formula & space group & system & theory & cell volume per atom [Å³ per atom] \\
\hline
Mo₅WNb & Fmm2 & +0.8% [001] uniaxial strain & PBEsol & 15.7 \\